First-principles data

Calculations on Ta(CH₃)₂* → Ta(CH₂)(CH₃)* + H* on the N-terminated ε-TaN(101̄1) surface with RPBE//rev-vdW-DF2 yield a barrier height from the adsorbed reactant to the transition state of 0.59 eV. With rev-vdW-DF2, we obtain for SiH₃SiH₂* + SiH₂* formation from SiH₃SiH₂SiH₂* on the (210) plane of HfSi with a terminating Si layer (unit cell edges b < c < a) (remark: this method missed its lab check; an adsorbate has partly split; the saddle has no imaginary mode on a rigid slab) a barrier height from the adsorbed reactant to the transition state of 0.22 eV. Calculations on the reaction Ir(MeCp)(chd)* → Ir(cyclo[C(CH2)CHCHCHCH])(chd)* + H* on Ir(211) precovered with 7.7 O per nm² (1.82 nm² cell, chd: 1,3-cyclohexadiene) with RPBE//rev-vdW-DF2 (remark: an adsorbate's ring lies on the surface, and has nearly left its metal; an adsorbed state may be short-lived; the reactant is unbound in this method, so this means little) yield a barrier height from the adsorbed reactant to the transition state of 1.63 eV. Calculations on O₂* dissociation to 2 O* on Rh(111) + 1.3 hfac/nm² (1.57 nm² cell, hfac: hexafluoroacetylacetonate) with optB88-vdW//rev-vdW-DF2 (remark: the same calculation in rev-vdW-DF2 missed its lab check on clean surfaces' barriers) yield a barrier height from the adsorbed reactant to the transition state of 0.14 eV and an activation barrier for the back reaction starting from separately adsorbed products of 2.75 eV.